Q: What does LC-ωPBE give for orthorhombic RbTlAu<sub>2</sub>I<sub>4</sub> in I222?
A: The calculated direct band gap is 8.326 eV.

Task: estimate the HSE06 hybrid DFT result for tetragonal Li<sub>2</sub>MoTe<sub>4</sub> in I-42m (at 2 GPa).
Answer: calculated direct band gap 0.995 eV

Q: What does LC-ωPBE give for tetragonal CaWO<sub>4</sub>?
A: The calculated direct band gap is 11.22 eV.

Q: What does AK13 give for orthorhombic C<sub>2</sub>N<sub>2</sub>S<sub>2</sub> in P2<sub>1</sub>2<sub>1</sub>2<sub>1</sub>?
A: The calculated direct band gap is 2.995 eV.

Task: estimate the HSE06 hybrid DFT result for TiSnPtS6 in P3m1 (on the lattice of NbSnPtS6).
Answer: calculated direct band gap 1.344 eV

Q: What does HSE06 hybrid DFT give for Sn6SSe4Te in P3m1 (remark: doubtful)?
A: The calculated direct band gap is 0.318 eV.

Task: estimate the HSE12s result for orthorhombic PbMgSe<sub>2</sub> in Pmmn (under +4.5% shear between [010] and [100]).
Answer: calculated direct band gap 1.882 eV

Task: estimate the WC result for double perovskite Ba2CdWO6.
Answer: calculated direct band gap 3.301 eV

Task: estimate the r2SCAN0 result for monoclinic BaP<sub>2</sub>O<sub>6</sub> in C2/c.
Answer: calculated direct band gap 8.364 eV

Experimentally, unstrained MgTi2O5 (pseudobrookite, Cmcm) has a band gap of 3.4 eV.
Q: What does r2SCAN meta-GGA give for pseudobrookite-type MgTi<sub>2</sub>O<sub>5</sub> (under +3.6% shear between [010] and [100])?
A: The calculated direct band gap is 3.300 eV.

Task: estimate the r2SCAN meta-GGA result for triclinic CF<sub>5</sub>NS<sub>2</sub> in P-1 (at 6 GPa).
Answer: calculated direct band gap 3.546 eV

Task: estimate the evGW@r2SCAN result for triclinic C<sub>4</sub>H<sub>12</sub>I<sub>4</sub>N<sub>2</sub> in P-1 (at 3 GPa).
Answer: calculated direct band gap 4.078 eV